First-principles data

- otherwise H-terminated Si(110), band of the twist of SiH2 bonded to Cl and Ge (one mode per cell) at the reacting site before the step SiH2Cl* → SiH* + HCl(g) (at two bonded surface atoms (Ge-SiH2Cl and Ge-H)), in-plane cell area of 1.3 nm²: r2SCAN+rVV10 band position (harmonic approximation) 696 cm^-1, harmonic frequency with H replaced by D 501 cm^-1
- amorphous SiO2 with 4.1 OH per nm², band of the antisymmetric Si-O stretch of O bonded to two Si (the higher in wavenumber of 2 such; one mode per cell) at the reacting site after the step O-H* + O-SiCl3* → (O)2SiCl2* + HCl (earlier: SiCl4 binds at O-H and loses Cl as HCl), 1.5 nm² cell: r2SCAN+rVV10 (remark: such values missed their lab check in r2SCAN+rVV10; one small patch, and a learned potential made the glass; the product may have lower forms) band position (harmonic approximation) 1052 cm^-1, harmonic frequency with H replaced by D 1051 cm^-1